First-principles data

PBEsol+SOC gives GaNiAu2 (space group I4/mmm) an average DOS within approximately ±0.4 eV of the Fermi level of 0.520 states/eV per atom.
PET-MAD-S 1.6 (machine-learned potential) predicts that CuAgRbCsTe2 (space group P-6m2) (superlattice, 2/2 stacking) has a cell volume per atom of 34.4 Å³/atom.
LDA predicts that W2Ta (space group Fd-3m) has an average DOS within approximately ±0.4 eV of the Fermi level of 0.921 states/eV per atom.
PBEsol predicts that Ni2Mn2Pt (space group P4/m) (superlattice, 1/1 stacking) has an average DOS within approximately ±0.4 eV of the Fermi level of 0.883 states/eV per atom, a spin polarization near E_F of 30.05 % and a largest atomic spin magnetic moment of 3.365 μB.